Calculated properties

PBEsol run on rutile TiO2, (101) film at +2% biaxial strain, space group P1, the ideal rutile cell's axes (remark: the same calculation in PBEsol on the r2SCAN+rVV10 structure missed its lab check) finished: high-frequency dielectric constant along a = 6.79, high-frequency dielectric constant along b = 6.84, c-axis electronic dielectric constant = 8.59
LDA run on (001)-stacked superlattice of perovskite-structured SrTiO3 and LaAlO3, P4bm phase, stress-free 3/1 cation-layer sequence, a ≤ b along the pseudocubic axes (remark: the same calculation in PBEsol on the r2SCAN+rVV10 structure missed its lab check) finished: high-frequency dielectric constant along a = 5.83, high-frequency dielectric constant along b = 5.83, c-axis electronic dielectric constant = 5.58
LDA run on rutile TiO2, coherent (001) epitaxy on WO2, film space group I-4, axes as in ideal rutile, chosen so that a ≤ b (remark: the same calculation in PBEsol on the r2SCAN+rVV10 structure missed its lab check) finished: high-frequency dielectric constant along a = 5.72, high-frequency dielectric constant along b = 5.72, c-axis electronic dielectric constant = 7.81
PBEsol run on perovskite SrTiO3 with 1 Y and 1 Ta both substituting for Ti per 4 formula units, lowest-energy config. found, stress = 0, SG P1, pseudocubic a ≤ b ≤ c (remark: the same calculation in PBEsol on the r2SCAN+rVV10 structure missed its lab check) finished: high-frequency dielectric constant along a = 5.03, high-frequency dielectric constant along b = 4.89, c-axis electronic dielectric constant = 4.91
LDA run on perovskite-phase SrTiO3 with Sn occupying 6 of the Ti sites in 8 formula units, SG P21, 1 SQS cell, unstressed, pc axes a ≤ b ≤ c (remark: the same calculation in PBEsol on the r2SCAN+rVV10 structure missed its lab check) finished: high-frequency dielectric constant along a = 4.63, high-frequency dielectric constant along b = 4.59, c-axis electronic dielectric constant = 4.65
LDA run on anatase polymorph of TiO2 with substitution of 2 Ti by V and 2 O by N in every 8 formula units, most stable configuration found, fully relaxed cell, P21 symmetry, ideal anatase axes with a ≤ b (remark: the same calculation in PBEsol on the r2SCAN+rVV10 structure missed its lab check) finished: high-frequency dielectric constant along a = 7.65, high-frequency dielectric constant along b = 7.65, c-axis electronic dielectric constant = 6.97
LDA run on perovskite-phase BaTiO3 with Mg occupying 1 of the Ba sites in 8 formula units, stress-free P4mm crystal, a ≤ b ≤ c along the pseudocubic cell edges (remark: the same calculation in PBEsol on the r2SCAN+rVV10 structure missed its lab check) finished: high-frequency dielectric constant along a = 6.20, high-frequency dielectric constant along b = 6.20, c-axis electronic dielectric constant = 5.59
PBEsol run on rs-CaO, stress-free, space group Fm-3m, pseudocubic axes a ≤ b ≤ c (remark: the same calculation in PBEsol on the r2SCAN+rVV10 structure missed its lab check) finished: high-frequency dielectric constant along a = 3.86, high-frequency dielectric constant along b = 3.86, c-axis electronic dielectric constant = 3.86
LDA run on TiO2:La (rutile, 2 La_Ti + 1 V_O in 8 f.u.), energetically preferred among sampled configurations, (110) thin film coherent with SnO2, P1 structure, axes a ≤ b of the rutile parent cell (remark: the same calculation in PBEsol on the r2SCAN+rVV10 structure missed its lab check; the rutile cell is probably only metastable; the rutile cell is partly reconstructed; for one orientation of the dopants) finished: high-frequency dielectric constant along a = 5.02, high-frequency dielectric constant along b = 5.16, c-axis electronic dielectric constant = 5.42
PBEsol on r²SCAN+rVV10 geometries run on rutile TiO2 with 1 Al for Ti and 1 Ta for Ti in 8 formula units, lowest arrangement found, (101) film clamped to the lattice of RuO2, space group P1, the ideal rutile cell's axes (remark: this method missed its lab check; for one orientation of the dopants) finished: high-frequency dielectric constant along a = 6.71, high-frequency dielectric constant along b = 6.51, c-axis electronic dielectric constant = 7.51
PBEsol on r²SCAN+rVV10 geometries run on perovskite SrTiO3 with 2 substitutional Y_Sr and 1 V_Sr in 8 formula units, lowest arrangement found, stress-free, space group Pmm2, pseudocubic axes a ≤ b ≤ c (remark: this method missed its lab check) finished: high-frequency dielectric constant along a = 6.05, high-frequency dielectric constant along b = 6.06, c-axis electronic dielectric constant = 5.17
PBEsol on r²SCAN+rVV10 geometries run on Sn-substituted anatase TiO2 (6 Sn on Ti sites per 8 formula units), one quasirandom arrangement, vanishing stress tensor, sp. gr. C2/m, ideal anatase crystal axes labeled so that a ≤ b (remark: this method missed its lab check) finished: high-frequency dielectric constant along a = 4.60, high-frequency dielectric constant along b = 4.54, c-axis electronic dielectric constant = 4.61
LDA run on SrO/BaO superlattice (rock salt, (110) orientation), 2 and 2 cation planes in turn, stress-free, space group Pmmn, pseudocubic axes a ≤ b (remark: the same calculation in PBEsol on the r2SCAN+rVV10 structure missed its lab check) finished: high-frequency dielectric constant along a = 4.11, high-frequency dielectric constant along b = 4.11, c-axis electronic dielectric constant = 4.18
PBEsol on r²SCAN+rVV10 geometries run on perovskite LaScO3, (110) film at 0% biaxial strain, space group P-1, pseudocubic axes a ≤ b (remark: this method missed its lab check) finished: high-frequency dielectric constant along a = 4.99, high-frequency dielectric constant along b = 5.14, c-axis electronic dielectric constant = 5.14
PBEsol run on perovskite-phase CaTiO3 with Sn occupying 1 of the Ti sites in 8 formula units, stress-free, space group P1, pseudocubic axes a ≤ b ≤ c (remark: the same calculation in PBEsol on the r2SCAN+rVV10 structure missed its lab check) finished: high-frequency dielectric constant along a = 5.84, high-frequency dielectric constant along b = 5.84, c-axis electronic dielectric constant = 5.80
PBEsol run on TiO2:Al (rutile, 2 Al_Ti + 1 V_O in 16 f.u.), (110) epilayer, 0% biaxial strain, most stable atomic arrangement identified, sp. gr. Cm, ideal rutile crystal axes chosen so that a ≤ b (remark: the same calculation in PBEsol on the r2SCAN+rVV10 structure missed its lab check; for one orientation of the dopants) finished: high-frequency dielectric constant along a = 6.16, high-frequency dielectric constant along b = 6.16, c-axis electronic dielectric constant = 7.56